Calculated properties

DD-RSH-CAM predicts that a zirconium-on-silicon substitution in alpha-Si<sub>3</sub>N<sub>4</sub> (on the 6c site with 4 N neighbours at a mean 1.74 Å) (remark: this charge state isn't settled) has a minimum Zr–N interatomic distance in charge state +2 of 1.99 Å, an off-center distance of the Zr dopant, charge state +2 of 1.66 Å, a minimum Zr–N interatomic distance in charge state 0 of 1.98 Å, an off-center distance of the Zr dopant, charge state 0 of 0.14 Å, a minimum Zr–N interatomic distance in charge state -1 of 2.01 Å and an off-center distance of the Zr dopant, charge state -1 of 0.28 Å.
r2SCAN predicts that one H sitting in an O vacancy of amorphous In-Zn oxide having In:Zn = 1:5 (charge 0, with H bonded to Zn at 1.69 Å, Zn at 1.74 Å, Zn at 1.75 Å, and 2.36 Å from the nearest O) (remark: a learned potential made the glass) has a Bader atomic charge of H of -0.46 e.
CCSD(T)//ωB97X-D3(BJ) predicts that the gas-phase dissociative electron attachment e⁻ + PCl2(SMe) → PCl(SMe) + Cl⁻ (remark: not checked against measurements) has an E<sub>th</sub> (thermochemical, 0 K) of -0.26 eV.
r2SCAN predicts that a Ga atom (bonded to 5 O; to 4 O without the defect; 2.96 Å from the defect) at interstitial H (charge -1; as H on metal; nearest metals Zn at 1.6 Å, Ga at 1.9 Å, Zn at 2.3 Å, Ga at 2.8 Å and Ga at 3.0 Å) in amorphous phase of In-Ga-Zn-O with 2:3:1 cation stoichiometry (remark: such values missed their lab check; a learned potential made the glass; usually not the lowest form at this charge) has a gallium-71 quadrupolar coupling C_Q of -20.2 MHz and a quadrupole asymmetry parameter η of 0.84.
HSE06 on r²SCAN geometries gives the intrinsic stacking fault on (111) in cubic InSb in F-43m, #216 (under 3% compressive strain along the plane's normal, counting the work against that constant stress) (remark: not checked against measurements; the cell has little or no gap) a planar fault energy of 40.0 mJ/m².
transition-state theory on optB88-vdW//r²SCAN+rVV10 gives the reaction O-H* + RuCpEt(CO)2 → O-Ru(C5H5)(CO)2* + C2H6 (RuCpEt(CO)2 = dicarbonyl(cyclopentadienyl)(ethyl)ruthenium) on OH-terminated a-WO<sub>3</sub> (4.1 OH/nm²) as a model for tungsten native oxide (1.46 nm² cell, gas at 10 Pa) (remark: not checked against measurements; one patch of a glass that a learned potential made) an E<sub>a</sub>,des of the gaseous product at 250 °C (Arrhenius) of 0.28 eV and a base-10 logarithm of the product desorption rate constant in s⁻¹ at 250 °C of 11.1.
rev-vdW-DF2 predicts that HCOOH on the (0001) surface of ruthenium precovered with 9.8 CO species per nm² (1.02 nm² cell) has a minimum bond length from adsorbed-species oxygen to surface ruthenium of 2.17 Å, a maximum O-C bond length within the adsorbate of 1.31 Å, a C–H bond length in the adsorbate of 1.10 Å and an O–H bond length in the adsorbate of 1.00 Å.
PBEsol gives wurtzite AlN with Mg on 25% of the cation sites and Ti on 25% of the cation sites (stress-free, one quasi-random Al24Mg12Ti12N48 cell) a longitudinal acoustic velocity along c (open circuit) of 8.27 km s⁻¹.
PBE0-D3(BJ)//ωB97X-D3(BJ) gives the gas-phase ion-pair formation e⁻ + Ni(dmap)2 → Ni(dmap)⁻ + dmap⁺ (rearranged) + e⁻ (dmap: 1-dimethylamino-2-propoxo) (remark: not checked against measurements; a ground state's spin is unsure) an E<sub>th</sub> (thermochemical, 0 K) of 8.83 eV.
transition-state theory on rev-vdW-DF2//r²SCAN+rVV10 predicts that the reaction RuO4 → RuO4* (between the inhibitors) at a full inhibitor layer of butanoic acid (bound by nPrCOOH → C4H7O2* + ½ H2; 6.1 per nm²), less one molecule per cell, on bare copper(111) (1.48 nm² cell, gas at 10 Pa) (remark: not checked against measurements; from a constrained structure, not a true saddle; the adsorbed precursor is ionized, so this holds only at about one per cell; the inhibitors move aside, over an unknown barrier; the top may be a constrained point on the way into the layer; with estimated vibrations) has a log10 of net reaction events per site per second at 150 °C, disregarding competing reactions of 3.2, a log10 of net reaction events per site per second at 250 °C, disregarding competing reactions of 2.7 and a log10 of net reaction events per site per second at 350 °C, disregarding competing reactions of 2.4.
harmonic transition-state theory on optB88-vdW//rev-vdW-DF2 predicts that the reaction BHN(C(CH3)(NCH3))(CH3)* → BN(C(CH3)(NCH3))(CH3)* + H* on Ir(111) (remark: the same calculation in rev-vdW-DF2 missed its lab check on barriers) has a log10 k<sub>f</sub>(200 °C) in s⁻¹ of 13.0, a log10 k<sub>f</sub>(300 °C) in s⁻¹ of 13.1, a log10 k<sub>f</sub>(400 °C) in s⁻¹ of 13.1 and a lg(k<sub>rev</sub>/s⁻¹) at 300 °C, site-normalised, unit coverages of 5.8.
r²SCAN+rVV10 gives Ge-doped zinc-blende GaN (18.8% of cation sites) with 6.25% compensating cation vacancies (stress-free, one quasi-random Ga36Ge9N48 cell) a V per cation of 22.40 Å3.